Computed values

Crystal & Symmetry & Case & Theory & Remark & Result \\
\hline
copper(I) fluoride & P6$_3$/mmc, #194 & - & r2SCAN meta-GGA & doubtful & average DOS within approximately ±0.2 eV of the Fermi level 0.390 states/eV per atom \\
BaAl$_2$SnO$_6$ & P4/mmm, #123 & - & DFT (PBEsol) & - & average DOS within approximately ±0.2 eV of the Fermi level 0.240 states/eV per atom \\
fluorite-type CoSi2 & Fm-3m & - & MS2 & - & average DOS within approximately ±0.2 eV of the Fermi level 0.331 states/eV per atom; mean carrier speed at the Fermi energy 7.680 10⁵ m/s \\
MoFe2B4 & Immm & - & DFT (PBE) & - & average DOS within approximately ±0.2 eV of the Fermi level 0.533 states/eV per atom; spin polarization around the Fermi energy -63.23 %; largest single-site spin moment (m$_{max}$) 0.762 μ_B \\
hexagonal Pd2Ge & P-62m & +4.5% biaxial strain in the (10-10) plane & DFT (PBEsol) & - & average DOS within approximately ±0.2 eV of the Fermi level 0.244 states/eV per atom; energy difference ΔE with respect to the unstrained lattice 26.71 meV atom⁻¹; mean in-plane stress (negative in compression) 5.522 GPa \\
W3MoN4 & Pmm2 & +1.6% biaxial strain in the (100) plane, other dimensions held & optB88-vdW & - & average DOS within approximately ±0.2 eV of the Fermi level 0.442 states/eV per atom \\
LiCdAuSn & F-43m & - & r2SCAN meta-GGA & - & average DOS within approximately ±0.2 eV of the Fermi level 0.227 states/eV per atom \\
Mn2NiCu & R3m & - & DFT-LDA & - & average DOS within approximately ±0.2 eV of the Fermi level 1.224 states/eV per atom; mean carrier speed at the Fermi energy 2.461 10⁵ m/s \\
TiCrO$_2$Cl$_2$ & Pmm2, #25 & - & vdW-DF-cx+U & - & average DOS within approximately ±0.2 eV of the Fermi level 0.517 states/eV per atom; spin polarization around the Fermi energy 100 %; largest single-site spin moment (m$_{max}$) 3.079 μ_B \\
PtAg$_3$ & Pnnm, #58 & - & DFT (PBE) & - & average DOS within approximately ±0.2 eV of the Fermi level 0.370 states/eV per atom \\
nickel monosilicide & Pmmn, #59 & +3.6% biaxial strain in the (001) plane & PW91 & - & average DOS within approximately ±0.2 eV of the Fermi level 0.306 states/eV per atom; mean carrier speed at the Fermi energy 5.515 10⁵ m/s; energy difference ΔE with respect to the unstrained lattice 28.39 meV atom⁻¹; mean in-plane stress (negative in compression) 10.16 GPa \\
CaCuP & P6$_3$/mmc, #194 & -1% biaxial strain in the (0001) plane & DFT (PBEsol) & - & average DOS within approximately ±0.2 eV of the Fermi level 0.188 states/eV per atom; energy difference ΔE with respect to the unstrained lattice 2.843 meV atom⁻¹ \\
delta2-molybdenum mononitride & - & +2.25% biaxial strain in the (11-20) plane & DFT (PBEsol) & - & average DOS within approximately ±0.2 eV of the Fermi level 0.510 states/eV per atom; mean carrier speed at the Fermi energy 6.577 10⁵ m/s; energy difference ΔE with respect to the unstrained lattice 23.30 meV atom⁻¹; mean in-plane stress (negative in compression) 16.66 GPa \\
rock salt hafnium nitride & - & +2.25% biaxial strain in the (001) plane & r2SCAN meta-GGA & - & average DOS within approximately ±0.2 eV of the Fermi level 0.303 states/eV per atom; mean carrier speed at the Fermi energy 10.75 10⁵ m/s; energy difference ΔE with respect to the unstrained lattice 22.92 meV atom⁻¹; mean in-plane stress (negative in compression) 13.61 GPa \\
Sn$_4$C$_3$Ge & P3m1, #156 & -0.75% uniaxial strain along [0001] & DFT-LDA & - & average DOS within approximately ±0.2 eV of the Fermi level 0.209 states/eV per atom \\
TaMoS4 & P-6m2 & +0.75% biaxial strain in the (0001) plane & DFT-LDA & - & average DOS within approximately ±0.2 eV of the Fermi level 0.393 states/eV per atom; energy difference ΔE with respect to the unstrained lattice 1.746 meV atom⁻¹; mean in-plane stress (negative in compression) 2.123 GPa \\
CuSnO$_2$ & - & freestanding sheet & DFT (PBE) & - & average DOS within approximately ±0.2 eV of the Fermi level 0.251 states/eV per atom; mean 2D Young's modulus 52.16 N/m \\
TiVMoSi$_6$ & P2, #3 & - & DFT-LDA & - & average DOS within approximately ±0.2 eV of the Fermi level 0.406 states/eV per atom \\
MnCoPt4Al2 & R-3m & at 15 GPa & DFT (PBEsol) & - & average DOS within approximately ±0.2 eV of the Fermi level 0.848 states/eV per atom; spin polarization around the Fermi energy -52.21 %; largest single-site spin moment (m$_{max}$) 3.567 μ_B \\
tantalum nitride & P6$_3$/mmc, #194 & -1.5% biaxial strain in the (0001) plane & r2SCAN meta-GGA & - & average DOS within approximately ±0.2 eV of the Fermi level 0.210 states/eV per atom; mean carrier speed at the Fermi energy 5.433 10⁵ m/s; energy difference ΔE with respect to the unstrained lattice 12.52 meV atom⁻¹; mean in-plane stress (negative in compression) -12.55 GPa \\
breithauptite (NiSb) & P63/mmc & - & PBEsol+SOC & - & average DOS within approximately ±0.2 eV of the Fermi level 0.525 states/eV per atom; mean carrier speed at the Fermi energy 5.859 10⁵ m/s \\
LuO$_2$ & P4/nmm, #129 & - & DFT (PBE) & - & average DOS within approximately ±0.2 eV of the Fermi level 0.338 states/eV per atom \\
Hf$_2$P & P$\bar{6}$2m, #189 & - & DFT (PBEsol) & - & average DOS within approximately ±0.2 eV of the Fermi level 0.649 states/eV per atom \\
ZrGeH$_3$ & Cmcm, #63 & on the lattice of ZrPbH3 & PW91 & - & average DOS within approximately ±0.2 eV of the Fermi level 0.211 states/eV per atom \\